Calculated properties

[DFT (r2SCAN)] cubic Zr4RuOs3Fe4Sn4 in P-43m: formation energy = -0.20 eV/atom
[DFT (r2SCAN)] Ta3NbC4 in R-3m, N substituting for C (site 4 of 5), 12.5% N: density of states within about 0.4 eV of the Fermi level = 0.325 states/eV per atom
[DFT (r2SCAN)] orthorhombic Nb4Pt in Fmmm: volume = 17.4 Å³/atom
[DFT (r2SCAN)] orthorhombic Tl2PdCl3Br in Amm2, Se_Br, 1 in 4: net spin moment of the cell = 1 μB, largest spin moment on one atom = 0.393 μB
[DFT (r2SCAN)] tetragonal ordered Sc0.2Al0.8N in I-4m2, neutral V_Al (site 1 of 2), 50-atom cell: net spin moment of the cell = 3 μB, largest spin moment on one atom = 0.626 μB
[DFT (r2SCAN)] orthorhombic ordered Pb2SnSTe1.5Se0.5 in Amm2: formation energy = -0.43 eV/atom
[DFT (PBEsol)] hexagonal LaAu2In in P6_3/mmc, (11-20) face, 12.0 Å film: density of states within about 0.2 eV of the Fermi level = 0.660 states/eV per atom
[DFT (PBEsol)] orthorhombic Ta2RuCoNi4 in Cmmm: volume = 12.3 Å³/atom